[r2SCAN meta-GGA] Rb2NaAgTiSe4 (space group No. 21): mean distance from Na to its 4 nearest neighbours = 2.833 Å
[HSE06 hybrid DFT] NaLiCdSnS3Se (space group No. 1): mean distance from Na to its 4 nearest neighbours = 2.721 Å
[GGA-PBEsol] NaLi2H3I2ClBr3 (space group No. 1): mean distance from Na to its 4 nearest neighbours = 2.919 Å
[r2SCAN meta-GGA] NaLiCa2AsP (space group Pm), 2 + 2 superlattice: mean distance from Na to its 4 nearest neighbours = 2.949 Å, mean distance from Li to its 4 nearest neighbours = 2.860 Å